First-principles data

We ran r²SCAN+rVV10 on BaGa2Te4 (Cccm, no. 66) and found that its highest phonon frequency is 237 cm-1, its mean phonon frequency is 113 cm-1, its Debye temperature of the mean phonon frequency is 217 K, its widest phonon gap is 29 cm-1, its zero point energy is 21.0 meV/atom and its isochoric specific heat at 298 K is 0.215 J/(g K). We ran r2SCAN meta-GGA on Sr2Nb2O7 (C2/m, no. 12) and found that its highest phonon frequency is 904 cm-1, its highest longitudinal phonon frequency at gamma is 898 cm-1, its mean phonon frequency is 336 cm-1, its Debye temperature of the mean phonon frequency is 644 K, its widest phonon gap is 179 cm-1 and its zero point energy is 62.4 meV/atom.